{"formula": "ordered Ga0.75In0.25As0.5Sb0.5", "sg": "Pmm2", "xc": "r2SCAN", "remark": "without LO-TO splitting", "top zone-centre optical mode [cm^-1]": 246}